DFT results

SiOCH model surface of methylated a-SiO2 (2.8 Si-CH3/nm², 1.4 OH/nm²), dicarbonyl(cyclopentadienyl)cobalt adsorbed on a full inhibitor layer of bis(dimethylamino)dimethylsilane (bound by SiMe2(NMe2)2 + H* → SiC4H12N* + C2H7N; 0.7 per nm²), lateral cell area: 1.45 nm² by transition-state theory on r2SCAN+rVV10 (remark: not checked against measurements; one patch of a glass that a learned potential made; the slab may have a lower form; with estimated vibrations) => kB T² d ln k_des/dT for molecular desorption at 250 °C 0.45 eV, base-10 logarithm of the Arrhenius A factor for non-dissociative desorption in s⁻¹ at 250 °C 17.2, log10 of the first-order rate constant for molecular desorption in s⁻¹ at 150 °C 11.8, log10 of the first-order rate constant for molecular desorption in s⁻¹ at 250 °C 12.8